Calculated properties

When Ba3LaS4 (Cmmm) is calculated with r2SCAN+rVV10, the E_form is -2.4 eV/atom.